DFT results

DFT (PBE) run on NbMn2Al in Fm-3m, No. 225, neutral Mn_Al, cell size N_atoms = 32 (remark: doubtful) finished: electronic DOS in a window of about ±0.4 eV centered on the Fermi energy = 0.837 states/eV per atom, spin polarisation near the Fermi level = -52.20 %, net spin magnetic moment per cell = 15.78 μB, maximum local spin moment = 1.325 μB